Calculated properties

cubic Laves phase PrPt2(110)/cubic GaAs(110) interface by r²SCAN+rVV10 (remark: this method failed a lab check: work of separation) -> ideal work of separation 1.90 J/m²